Calculated properties

According to GGA-PBEsol, CoTa5 (C2/m, #12) has a lowest optical phonon at the zone centre (negative if imaginary) of 107.5 cm⁻¹. At the PET-OMat-S (machine-learned potential) level, CaZrIr2Al (I-4m2) shows a volume of 20.5 Å³ per atom. At the LDA level, fluorite-type H2Mg shows a density of states within about 0.2 eV of the Fermi level of 0.087 states/eV per atom and an energy relative to the rutile structure of 90.66 meV/atom. At the HISS level, Al3PAsSb (P3m1) shows a calculated smallest direct gap of 1.734 eV. At the r²SCAN level, Ag2CdO4Zr (I-4, #82) (remark: without LO-TO splitting) shows a highest zone-center phonon frequency of 697 cm⁻¹. According to HSE, AlB3P2Sb2 (Cmm2, #35) (remark: without LO-TO splitting) has a highest zone-center phonon frequency of 653 cm⁻¹. According to PET-OMAD-S (machine-learned potential), CuGaZn2 (Pmm2, #25) has a formation energy of -0.03 eV per atom. According to PET-OMat-S (machine-learned potential), AlMo4Nb (P-3m1, #164) has a volume of 16.0 Å³ per atom. According to GGA-PBEsol, SbSeSn (Pmn2_1, #31) has a formation energy of -0.07 eV per atom. At the GGA-PBEsol level, Ge2Sc (Cmcm, #63) ((001) in-plane biaxial strain of +2%, no out-of-plane cell relaxation) shows a density of states within about 0.2 eV of the Fermi level of 0.414 states/eV per atom, an energy relative to the unstrained cell of 8.616 meV/atom and a mean in-plane stress, positive in tension of 3.633 GPa. According to GGA-PBEsol, Ga2YZn2 (I4/mmm, #139) has a resistivity times mean free path, ρλ (in the basal plane) of 14.42 10⁻¹⁶ Ω m², a resistivity times mean free path, ρλ (along c) of 21.02 10⁻¹⁶ Ω m², a Poisson's ratio (Hill average) of 0.288, a longitudinal speed of sound in a polycrystal of 4.593 km/s, a transverse speed of sound in a polycrystal of 2.505 km/s and an elastic Debye temperature of 320.0 K. According to rVV10, AsSeF (P21/m) has a bulk modulus of 22 GPa. According to PBEsol+D3(BJ), CdMgSb4Si2 (I-4, #82) has a formation energy of 0.10 eV per atom. According to PET-MAD-S 1.6 (machine-learned potential), SbSc2Te (R3m, #160) has a lowest optical phonon at the zone centre (negative if imaginary) of 105.2 cm⁻¹. At the mBEEF level, AlBaF6 (Fm-3m, #225) shows a density of states within about 0.2 eV of the Fermi level of 1.870 states/eV per atom. According to TASK, Li2MgCdSb2 (P-4m2) has a hole mass (harmonic mean over directions) of 0.263 m_e. At the GGA-PBEsol level, pyrochlore-type O7Sc2Si2 ((111) in-plane biaxial strain of -3%, no out-of-plane cell relaxation) (remark: without LO-TO splitting) shows a highest zone-center phonon frequency of 962 cm⁻¹. According to GGA-PBEsol, NbRh (Pm-3m) has a formation energy of -0.17 eV per atom. According to LDA, Al2SiTi3Zr3 (P-62m, #189) has a volume of 17.7 Å³ per atom. According to r²SCAN, ClO3ScSr2 (P4/nmm, #129) (ε_[110] = +3%, uniaxial) has a mean transverse strain of -0.682 %. At the GGA-PBEsol level, PbHg3ZnTe5 (R3m) (on the lattice of CdHg3ZnTe5) (remark: without LO-TO splitting) shows a highest zone-center phonon frequency of 189 cm⁻¹. According to r²SCAN, K2HgSiS2Se2 (C2) has a mean distance from the K site to its 4 nearest neighbours of 3.274 Å. At the MS1 level, Hf2NbSb (P4/mmm) shows a density of states within about 0.2 eV of the Fermi level of 0.619 states/eV per atom and a mean Fermi velocity of 4.384 10⁵ m/s. According to r²SCAN, GePt3Si2 (C222, #21) (remark: doubtful) has a calculated band gap of 0.00 eV.